DFT results

Q: What does r2SCAN give for SrTiIr in P4/nmm?
A: The average DOS within approximately ±0.2 eV of the Fermi level is 1.056 states/eV per atom.

Q: What does r²SCAN+SOC give for Cd substituting for In (next to 8 Ag and 4 In) in Ag5In3 in Cmmm (1 in 12)?
A: The average DOS within approximately ±0.4 eV of the Fermi level is 0.291 states/eV per atom.

Task: estimate the SevenNet-l3i5 (machine-learned potential) result for ordered Ni5Si0.5Ge0.5 in P-1.
Answer: GH 61.79 GPa, Young's modulus E in the Hill approximation 168.5 GPa, highest Gamma-point phonon wavenumber of the calculated cell 287.3 cm^-1, ΔE_mix vs. C2/m Ni5Si and C2/m Ni5Ge -0.701 meV/atom, Poisson's ratio (Hill) 0.364 and speed of sound (longitudinal, polycrystalline) 5.772 km/s

Q: What does r²SCAN+rVV10 give for YCoSi in P4/nmm?
A: The formation energy from the elements is -0.73 eV/atom.